Computed values

At the HSE06 level, MnGa2TeSe3 (#1) shows a high-frequency dielectric constant of 6.70, a real part of the refractive index of 2.59, an optical anisotropy Δn of 0.049, a normal-incidence reflectivity from ε∞ of 0.196 and an electronic polarizability of 28.7 Å³ per formula unit.
At the r2SCAN and r2SCAN+rVV10 level, Ga3AsTeSe2 (#8) shows a high-frequency dielectric constant of 8.96, an ionic dielectric constant of 3.21, a real part of the refractive index of 2.99, an optical anisotropy Δn of 0.105, a normal-incidence reflectivity from ε∞ of 0.249 and an electronic polarizability of 30.9 Å³ per formula unit.
According to r2SCAN, orthorhombic Dy2TiO5 has a high-frequency dielectric constant of 4.17, an ionic dielectric constant of 10.5, a real part of the refractive index of 2.04, an optical anisotropy Δn of 0.038, a normal-incidence reflectivity from ε∞ of 0.117 and an electronic polarizability of 13.1 Å³ per formula unit.
According to r2SCAN, CaAl12Si4O27 (#147) has a high-frequency dielectric constant of 3.06, an ionic dielectric constant of 8.44, a real part of the refractive index of 1.75, an optical anisotropy Δn of 0.000, a normal-incidence reflectivity from ε∞ of 0.074 and an electronic polarizability of 37.9 Å³ per formula unit.
At the r2SCAN level, K3LiSi4 (#62) shows a high-frequency dielectric constant of 5.74, an ionic dielectric constant of 5.56, a real part of the refractive index of 2.39, an optical anisotropy Δn of 0.205, a normal-incidence reflectivity from ε∞ of 0.169 and an electronic polarizability of 33.3 Å³ per formula unit.
At the HSE06 level, pyrochlore Nd2Sn2O7 shows a high-frequency dielectric constant of 3.96, a real part of the refractive index of 1.99, an optical anisotropy Δn of 0.000, a normal-incidence reflectivity from ε∞ of 0.110 and an electronic polarizability of 17.7 Å³ per formula unit.
According to r2SCAN and HSE06, NaCu(SO4)F (C2/c) has a high-frequency dielectric constant of 2.56, a real part of the refractive index of 1.60, an optical anisotropy Δn of 0.094, a normal-incidence reflectivity from ε∞ of 0.053, an electronic polarizability of 7.60 Å³ per formula unit and an ωLO,max of 1227 cm-1.
At the r2SCAN level, PbRe2O8 (#157) shows a high-frequency dielectric constant of 3.64, an ionic dielectric constant of 9.66, a real part of the refractive index of 1.91, an optical anisotropy Δn of 0.105, a normal-incidence reflectivity from ε∞ of 0.098 and an electronic polarizability of 19.4 Å³ per formula unit.
According to HSE06, Ca2CuFeO3S (P4/nmm) has a high-frequency dielectric constant of 5.09, a real part of the refractive index of 2.26, an optical anisotropy Δn of 0.107, a normal-incidence reflectivity from ε∞ of 0.149 and an electronic polarizability of 14.9 Å³ per formula unit.
According to HSE06, Ba2SnTe3 (#15) has a high-frequency dielectric constant of 7.51, a real part of the refractive index of 2.74, an optical anisotropy Δn of 0.152, a normal-incidence reflectivity from ε∞ of 0.216 and an electronic polarizability of 39.4 Å³ per formula unit.
At the r2SCAN and r2SCAN+rVV10 level, Ga2TeSe2 (#9) shows a high-frequency dielectric constant of 7.40, an ionic dielectric constant of 3.51, a real part of the refractive index of 2.72, an optical anisotropy Δn of 0.097, a normal-incidence reflectivity from ε∞ of 0.214 and an electronic polarizability of 22.2 Å³ per formula unit.
At the HSE06 level, Sc3AsO7 (#20) shows a high-frequency dielectric constant of 4.12, a real part of the refractive index of 2.03, an optical anisotropy Δn of 0.008, a normal-incidence reflectivity from ε∞ of 0.116 and an electronic polarizability of 14.3 Å³ per formula unit.
At the HSE06 level, MoO3 (#63) shows a high-frequency dielectric constant of 6.31, a real part of the refractive index of 2.51, an optical anisotropy Δn of 0.935, a normal-incidence reflectivity from ε∞ of 0.185 and an electronic polarizability of 7.49 Å³ per formula unit. Measurements on MoO3 (Pnma) find an electronic permittivity of 5.31 and a refractive index of 2.3.
According to r2SCAN+U and HSE06, ZnCr2VO6 (#1) has a high-frequency dielectric constant of 5.35, an ionic dielectric constant of 9.66, a real part of the refractive index of 2.31, an optical anisotropy Δn of 0.110, a normal-incidence reflectivity from ε∞ of 0.157 and an electronic polarizability of 14.0 Å³ per formula unit.
According to HSE06, Y3Ge6N11 (#100) has a high-frequency dielectric constant of 5.04, a real part of the refractive index of 2.24, an optical anisotropy Δn of 0.006, a normal-incidence reflectivity from ε∞ of 0.147 and an electronic polarizability of 36.8 Å³ per formula unit.
According to HSE06, AlGeSe (#166) has a high-frequency dielectric constant of 7.38, a real part of the refractive index of 2.72, an optical anisotropy Δn of 0.415, a normal-incidence reflectivity from ε∞ of 0.213 and an electronic polarizability of 11.8 Å³ per formula unit.
According to r2SCAN+U and HSE06, α-quartz-type FePO4 (P3121) has a high-frequency dielectric constant of 2.99, an ionic dielectric constant of 3.32, a real part of the refractive index of 1.73, an optical anisotropy Δn of 0.044, a normal-incidence reflectivity from ε∞ of 0.071 and an electronic polarizability of 7.91 Å³ per formula unit. Experiment gives FePO4 (heterosite, Pnma) a refractive index of 1.91 (at 589 nm, greatest principal value, natural mineral, may contain Mn).
According to r2SCAN and r2SCAN+rVV10, N2O3 (#19) has a high-frequency dielectric constant of 3.00, an ionic dielectric constant of 2.27, a real part of the refractive index of 1.73, an optical anisotropy Δn of 0.135, a normal-incidence reflectivity from ε∞ of 0.072 and an electronic polarizability of 6.30 Å³ per formula unit.
According to HSE06, KNO3-III has a high-frequency dielectric constant of 2.14, a real part of the refractive index of 1.46, an optical anisotropy Δn of 0.197, a normal-incidence reflectivity from ε∞ of 0.035 and an electronic polarizability of 4.96 Å³ per formula unit. As measured, KNO3 (Pnma) has a refractive index of 1.335 (at 589 nm, lower of two listed indices). As measured, KNO3 (niter, Pnma) has a size of the birefringence of 0.172 (single crystal, at 589 nm).
According to HSE06, ReO3-type CaHfF6 has a high-frequency dielectric constant of 1.82, a real part of the refractive index of 1.35, an optical anisotropy Δn of 0.000, a normal-incidence reflectivity from ε∞ of 0.022 and an electronic polarizability of 7.89 Å³ per formula unit.
At the HSE06 level, TlPd3O4 (Fm-3m) shows a high-frequency dielectric constant of 7.90, a real part of the refractive index of 2.81, an optical anisotropy Δn of 0.000, a normal-incidence reflectivity from ε∞ of 0.226 and an electronic polarizability of 18.5 Å³ per formula unit.
According to HSE06, YScO3 (#148) has a high-frequency dielectric constant of 3.86, a real part of the refractive index of 1.96, an optical anisotropy Δn of 0.054, a normal-incidence reflectivity from ε∞ of 0.106 and an electronic polarizability of 7.59 Å³ per formula unit.
According to HSE06, BaNd2CoO5 (#71) has a high-frequency dielectric constant of 4.22, a real part of the refractive index of 2.05, an optical anisotropy Δn of 0.029, a normal-incidence reflectivity from ε∞ of 0.119 and an electronic polarizability of 16.7 Å³ per formula unit.
According to HSE06, ZrMo2O8 (C2/m) has a high-frequency dielectric constant of 3.96, a real part of the refractive index of 1.99, an optical anisotropy Δn of 0.163, a normal-incidence reflectivity from ε∞ of 0.110 and an electronic polarizability of 18.6 Å³ per formula unit.
At the HSE06 level, EuIBr (#62) shows a high-frequency dielectric constant of 4.37, a real part of the refractive index of 2.09, an optical anisotropy Δn of 0.005, a normal-incidence reflectivity from ε∞ of 0.125 and an electronic polarizability of 12.1 Å³ per formula unit.
According to HSE06, olivine MgNiSiO4 has a high-frequency dielectric constant of 3.11, a real part of the refractive index of 1.76, an optical anisotropy Δn of 0.003, a normal-incidence reflectivity from ε∞ of 0.076 and an electronic polarizability of 7.04 Å³ per formula unit.
At the HSE06 level, InGaF4 (#63) shows a high-frequency dielectric constant of 2.89, a real part of the refractive index of 1.70, an optical anisotropy Δn of 0.148, a normal-incidence reflectivity from ε∞ of 0.067 and an electronic polarizability of 8.72 Å³ per formula unit.
According to r2SCAN and r2SCAN+rVV10, SiSF2 (Pnna) (remark: has imaginary modes) has a high-frequency dielectric constant of 2.54, a real part of the refractive index of 1.59, an optical anisotropy Δn of 0.168, a normal-incidence reflectivity from ε∞ of 0.052, an electronic polarizability of 5.93 Å³ per formula unit and an ωLO,max of 975 cm-1.
At the r2SCAN level, BaAl2O4 (#40) shows a high-frequency dielectric constant of 2.87, an ionic dielectric constant of 6.94, a real part of the refractive index of 1.69, an optical anisotropy Δn of 0.015, a normal-incidence reflectivity from ε∞ of 0.066 and an electronic polarizability of 9.52 Å³ per formula unit. Experiment gives BaAl2O4 (P63) a refractive index of 1.683 (at 589 nm).
According to r2SCAN and r2SCAN+rVV10, hexagonal LaBr3 (#176) has a high-frequency dielectric constant of 4.20, an ionic dielectric constant of 5.08, a real part of the refractive index of 2.05, an optical anisotropy Δn of 0.090, a normal-incidence reflectivity from ε∞ of 0.118 and an electronic polarizability of 15.3 Å³ per formula unit. In experiments on LaBr3 (P63/m), the refractive index is 2.05 (Ce-doped).
According to HSE06, TeOF2 (P21) has a high-frequency dielectric constant of 3.13, a real part of the refractive index of 1.77, an optical anisotropy Δn of 0.043, a normal-incidence reflectivity from ε∞ of 0.077 and an electronic polarizability of 5.79 Å³ per formula unit.
At the HSE06 level, hematophanite-type Pb4Fe3O8Br shows a high-frequency dielectric constant of 6.18, a real part of the refractive index of 2.49, an optical anisotropy Δn of 0.043, a normal-incidence reflectivity from ε∞ of 0.182 and an electronic polarizability of 36.6 Å³ per formula unit.